formula & space group & functional & formation energy [eV per atom] \\
\hline
Bi1 S2 Sb3 Te4 & #6 & HSE06+D3(BJ) & -0.24 \\